Simulation summary

formula; system; method; remark; result
(101) surface of α-cristobalite SiO₂ with 4.9 Q³ silanols/nm²; band of the bend of OH bonded to Ga and Si (one mode per cell) at the reacting site after the step O-H* + GaMe3 → O-GaMe2* + CH4, 1.6 nm² cell; rev-vdW-DF2; "such values missed their lab check in r2SCAN+rVV10; the product may have lower forms"; harmonic frequency 1073 1/cm
interstitial hydrogen in amorphous indium gallium zinc oxide (In:Ga:Zn = 2:1:2); 161-atom sample no. 7; r2SCAN meta-GGA; "a learned potential made the glass; the activation energy is too high, to judge by measurements"; minimax barrier for long-range diffusion starting at the lowest-energy site, charge state +1 1.30 eV